DFT results

trigonal Hf₃Zr₂S₆Se₄ (space group P3m1, no. 156), neutral vacancy on the Hf sublattice (next to 6 S), pure-element reservoirs, 45-atom supercell; rVV10; E_f 7.0 eV
CuFeSb (space group P4/nmm); DFT (PBEsol); density of states within about 0.2 eV of the Fermi energy 0.535 states/eV per atom; near-EF spin polarization -14.13 %; shear modulus (VRH average) 50.67 GPa; VRH Young's modulus 132.9 GPa; elastic stiffness coefficient c11 169.5 GPa; elastic stiffness coefficient c12 101.2 GPa
(100)-oriented tetragonal Rb₂RuCl₅Br surface (space group I4mm, no. 107), 10.6 Å thick layer; r2SCAN meta-GGA; E_vac − E_VBM 6.1 eV
Ti6ZnBi (space group P-6m2), Ag substituting for Bi, 1 in 6; HSE06 hybrid DFT; ΔE_sub 1.1 eV
tetragonal ordered BeSe₀.₂₅Te₀.₇₅ (space group P-4m2, no. 115), S on the Te site (site 1 of 2), 1-in-24 replacement; r2SCAN meta-GGA; ΔE_sub -1.1 eV
(100)-oriented tetragonal CaRuCuSi₂ surface (space group I-4m2, no. 119), 8.0 Å thick layer; HSE03 (remark: doubtful: it includes the strain energy of another functional's geometry); specific surface energy 1.5 J/m²
monoclinic CaY₂ZrP₄ (space group P2/m, no. 10), neutral antisite Zr on the Ca sublattice, 32-site supercell; HSE06 hybrid DFT; density of states within about 0.4 eV of the Fermi energy 0.143 states/eV per atom
(11-20)-oriented trigonal Sr₂CN₂F₂ surface (space group P-3m1, no. 164), 4.0 Å thick layer; DFT (PBEsol); EA 1.4 eV